Simulation summary

- fluorinated m-HfO<sub>2</sub>(-111) at a coverage of 18.3 F atoms nm⁻², surface Hf atom (bonded to 4 F and 4 O; 2.2 Å below the adsorbate-free surface's top heavy atom) beside intact adsorbed XeF2, 0.76 nm⁻² coverage: r2SCAN+rVV10 (remark: the surface is metastable, as it has a lower form; a bond of the surface opens) shortest Hf–F bond length 1.90 Å, longest Hf–F bond 2.24 Å, shortest Hf–O bond length 2.09 Å, longest Hf–O bond 2.41 Å
- amorphous In-Ga-O with In:Ga = 1:2, Ga atom (bonded to 5 O; 3.71 Å from the defect) at an O vacancy (charge +2; the missing O was bonded to 2 In and 2 Ga; nearest metals In at 2.0 Å, Ga at 2.3 Å, Ga at 2.4 Å, In at 2.5 Å and In at 3.5 Å): LAK on r2SCAN geometries (remark: such values missed their lab check; a learned potential made the glass) C_Q(⁷¹Ga) -11.8 MHz
- underdense amorphous InGaZnO<sub>4</sub> of density 5.24 g/cm³, Zn atom (bonded to 5 O; 3.82 Å from the defect) at an O vacancy with one H 3.9 Å away (charge -1; as H on metal; the missing O was bonded to 2 In and 1 Ga; the metals nearest to the vacant site are In at 1.6 Å, In at 2.0 Å, In at 2.9 Å, In at 3.5 Å and Ga at 3.5 Å): LAK on r2SCAN geometries (remark: such values missed their lab check; a learned potential made the glass; metals trap two of the electrons, and in HSE06 such forms are almost never as stable as charge +1) ⁶⁷Zn quadrupole coupling constant (C_Q) 8.9 MHz
- 4H-CSi in P6<sub>3</sub>mc, #186, pair made of a carbon self-interstitial and substitutional titanium on the silicon site, 4H polytype, charge +1, spin 1/2, on the quasi-cubic site of Si, about Cs symmetry, nucleus: C with 4 Si at 1.87 to 1.89 Å, 3.05 Å from the atom with the most spin, mean of 2 alike: DD-PBE0 on HSE06 geometries (remark: this charge is never the stable one) A<sub>iso</sub>(¹³C) 10.0 MHz, dipolar part of the ¹³C hyperfine interaction, (A∥ − A<sub>iso</sub>)/2 1.88 MHz, spin density integrated over the atom's Voronoi cell 0.017 electrons
- SiHBr<sub>2</sub> adspecies on the Si termination of Mo<sub>5</sub>Si<sub>3</sub>(110): optB88-vdW//rev-vdW-DF2 (remark: the same calculation in rev-vdW-DF2 missed its lab check) E<sub>form</sub> (ref. HBr(g), SiH<sub>4</sub>(g), H<sub>2</sub>(g)) -3.28 eV
- α-cristobalite SiO2(101) with 4.9 single silanols per nm², loss peak (mostly the O-H stretch of hydrogen-bonded OH bonded to Si; the higher in wavenumber of 2 such) in the infrared difference spectrum (after less before, reacting groups only, field normal to the surface, 20 cm-1 line width) of the step O-Mo(NMe2)3* → O-MoH(NMe2)2* + MeN=CH2 (earlier: Mo(NMe2)4 binds at O-H and loses NMe2 as HNMe2), 1.6 nm² cell: r2SCAN+rVV10 (remark: not checked against measurements; the product may have lower forms) loss of infrared intensity per cell, expressed as that of a single line of equal height 14 km/mol
- the reaction cyclo[CH2CH2CH2CHCH2CH2CHCH]* → cod* + H* on Pt(111), cod: 1,5-cyclooctadiene: rev-vdW-DF2 carbon-hydrogen distance in the activated complex (bond being broken) 1.71 Å, magnitude of the imaginary frequency at the transition state in the rigid-slab approximation 573 cm⁻¹, transition-state net Bader charge of the adsorbate 0.28 e, ZPE correction to the forward barrier -0.15 eV
- AlCTi<sub>2</sub> in P6<sub>3</sub>/mmc, #194, vanadium diffusion via vacancies, V substituting for Al together with an Al vacancy as the initial state, whose lowest-energy solute-vacancy complex places V on an Ti site: optB86b-vdW on r2SCAN geometries (remark: not checked against measurements; an upper bound; activation energies built on it missed their lab check) barrier to migration parallel to the (001) plane 1.22 eV, maximum saddle-point energy of the dopant-moving jumps, with the lowest dopant–vacancy pair as zero 0.99 eV
- IrSi in Pnma, #62, freestanding [010]-oriented nanowire, 1.05 nm in diameter,, Ir<sub>10</sub>Si<sub>10</sub> per period, 20 atoms in total: RPBE on rescaled r2SCAN geometries (remark: functionals differ widely on its moments; its moments gain little, and may vanish with more k-points) largest atomic moment, m<sub>max</sub> 0.00 Bohr magnetons
- PF<sub>3</sub>* on Si-terminated PtSi(011) (b < a < c) at a preadsorbed Pt coverage of 12.7 nm⁻², A = 1.58 nm²: rev-vdW-DF2 (remark: this method missed its lab check on clean surfaces; the surface itself rearranges; the layer rearranges into a lower form than its reference; an adsorbed state may be short-lived; the layer has a lower arrangement that the search missed; the layer is metastable) adsorbate binding energy (negative = attractive) -1.55 eV
- bare Rh(111), band of the skeletal bend at CH bonded to two C and Co (mixed with the antisymmetric Co-C stretch of CH bonded to two C and Co; 2 modes per cell) at the reacting site after the step CoCp(CO)2 → Co(C5H5)(CO)* + CO*, 1.0 nm² cell: rev-vdW-DF2 (remark: not checked against measurements; the product may have lower forms) infrared intensity per cell for polarization perpendicular to the surface 0.7 km/mol
- the reaction Al(CH3CH(CH2)CH3)* + H* → Al* + CH3CH(CH3)CH3* on Al/Cu-terminated θ-CuAl2(101): rev-vdW-DF2 (remark: this method missed its lab check) activation barrier with respect to the separately adsorbed reactants 1.55 eV
- Al_In with added F near the a-HfO<sub>2</sub>/a-In<sub>2</sub>O<sub>3</sub> interface, a-In<sub>2</sub>O<sub>3</sub> side of interface 1, d = 3.0 Å: HSE06 (remark: one site in one model; a metastable level; the glass itself may hold the carrier; involves a charge at which the stack's own anions bond to each other; this method missed its lab check) E<sub>t</sub> − E<sub>v</sub> (+1/0), a-In<sub>2</sub>O<sub>3</sub> 1.83 eV
- amorphous Ga-Zn-O with Ga:Zn = 2:1, O atom (bonded to 1 Ga and 3 Zn at 1.81 to 2.46 Å), sample 7, generated by quenching, no defect introduced: HSE06 on r2SCAN geometries (remark: such values missed their lab check; a learned potential made the glass) NQCC C_Q for ¹⁷O 3.89 MHz
- monoclinic O<sub>2</sub>Zr in P2<sub>1</sub>/c, #14, substitutional calcium on the zirconium site, charge -1, spin 1/2, about C1 symmetry, nucleus: Zr with 7 O at 2.03 to 2.31 Å, 4.55 Å from the atom with the most spin: r2SCAN on HSE06 geometries (remark: this charge is never the stable one; the isotropic part is numerically unsure by about 3 MHz; the isotropic part lacks core polarization; in a test radical the isotropic part was over 25% off the all-electron value) ⁹¹Zr Fermi contact term A<sub>iso</sub> -0.30 MHz
- gaseous Co(O)H2, name: dihydridooxocobalt: G0W0@ωB97X-D3(BJ)//ωB97X-D3(BJ) (remark: not checked against measurements; a species has a lower, rearranged form) binding energy of the occupied level numbered 13 from the HOMO, degenerate sets counted once 13.8 eV, binding energy of the occupied level numbered 14 from the HOMO, degenerate sets counted once 14.0 eV, binding energy of the occupied level numbered 15 from the HOMO, degenerate sets counted once 14.5 eV, binding energy of the occupied level numbered 16 from the HOMO, degenerate sets counted once 28.5 eV
- precursor complex in the gas-phase ligand metathesis of BBr(CH<sub>3</sub>)<sub>2</sub> with Al(CH<sub>3</sub>)<sub>3</sub> giving B(CH<sub>3</sub>)<sub>3</sub> and Al(CH<sub>3</sub>)<sub>2</sub>Br, singlet state: ωB97X-D3(BJ) B-Br internuclear distance for the bond broken in going from reactants to products 1.98 Å, Mayer bond order of the reaction's scissile B–Br bond 1.09, Al-C internuclear distance for the bond broken in going from reactants to products 1.97 Å, Mayer bond order of the reaction's scissile Al–C bond 1.02, distance between the B and C atoms that become bonded in the reaction 3.25 Å, bond order (Mayer) of the B–C bond formed on going from reactants to products 0.04
- Hf<sub>0.5</sub>Zr<sub>0.5</sub>O<sub>2</sub> (polar orthorhombic, No. 29) doped with Ba and Ta on 3.12% and 6.25% of the cation sites respectively, stress-free, one SQS (Zr<sub>15</sub>Hf<sub>14</sub>Ta<sub>2</sub>BaO<sub>64</sub>), homogeneous switching, polar layers become spacers and spacers become polar: HSE06 on r2SCAN+rVV10 geometries theoretical energy gap (at the transition state) 5.44 eV
- diffusion of the pair of substitutional Mg and a vacancy on Al sites in bulk Al3Sc: r2SCAN (remark: this method missed its lab check) migration activation energy 1.09 eV
- hexagonal La<sub>2</sub>O<sub>3</sub>, pair made of substitutional zirconium on the lanthanum site and substitutional fluorine on the oxygen site, charge -1, spin 1/2, on the O site with 6 La at a mean 2.73 Å, about C1 symmetry, nucleus: Zr with 5 O at 2.05 to 2.20 Å, part of the defect, 4.22 Å from the atom with the most spin: DD-PBE0 on HSE06 geometries (remark: the cell is far too small for this state; the isotropic part lacks core polarization) anisotropic component (A∥ − A<sub>iso</sub>)/2 of the ⁹¹Zr hyperfine tensor -1.05 MHz
- adsorbate-free AlN(10-10), neutral B atom on Al's site, surface supercell of 1.23 nm²: ωB97M-V//r2SCAN+rVV10 (remark: r2SCAN+rVV10 missed its lab check) total-energy difference E<sub>surface</sub> layer − E<sub>6th</sub> layer -2.25 eV, ΔE<sub>seg</sub> from layer 6 to layer 2, negative when the atom prefers layer 2 -0.49 eV, ΔE<sub>seg</sub> from layer 6 to layer 3, negative when the atom prefers layer 3 -0.11 eV, fourth-layer segregation energy, referenced to the sixth layer, negative if favourable -0.11 eV
- aqueous oxidation of the Si-H bond of SiH2(NH2)-H (a cluster model of hydrogen-rich nitride or polysilazane) by peracetic acid, 3 more waters included explicitly, 1 mol dm⁻³ etchant, oxidation proceeds stepwise: ωB97M-V/SMD//B3LYP-D4 (remark: this method missed its lab check) electronic energy ΔE of the prereaction complex referenced to the free reactants -29.5 kJ/mol, electronic energy of the adduct intermediate relative to the separated reactants -78.1 kJ/mol, ZPE-uncorrected electronic energy of TS2 relative to separated reactants, H-O forming plus Si-H and O-O breaking -12.7 kJ/mol, electronic energy of the post-reactive complex measured from the reactants at infinite separation -533.6 kJ/mol
- In<sub>2</sub>O<sub>3</sub>(111) (bixbyite, hydroxylated, bridging OH: 3.4 nm⁻²), Al atom (in AlCl2; bonded to 2 Cl, and to 2 O of the surface) of the adsorbed product of the step O-H* + AlCl3 → O-AlCl2* + HCl, 0.56 nm⁻² coverage: PBEsol ΔSCF on r2SCAN+rVV10 geometries (remark: not checked against measurements; the product may have lower forms) XPS chemical shift of Al 2p3/2 vs. Al bonded to 3 Cl in AlCl<sub>3</sub>(g) -3.87 eV
- thermal atomic layer deposition of Ir on Ir(211) using Ir(CH<sub>2</sub>CHCH<sub>2</sub>)(CO)<sub>3</sub>, O<sub>3</sub> and H<sub>2</sub>, pulsed in that order, doses: 10 Pa for 2 s then 100 Pa for 10 s then 100 Pa for 10 s, with 5 s purges: a mean-field microkinetic model on rev-vdW-DF2 (worse than guessing on published processes) (remark: this model missed its lab check; every site acts as a step edge in the model; the precursor already loosens a ligand as it lands; the model has no sink for the precursor's carbon, so any that stays limits growth; no sign that the precursor is stable; rests on which adsorbates are assumed to crowd each other; the precursor may go on decomposing, so the real window may end far lower; the film may be impure; by-products leave only because the model's crowding weakens their binding; near this end, growth that counts as self-limited may still rise with the dose) upper edge of the ALD window within the scanned range of 50 to 400 °C 75 °C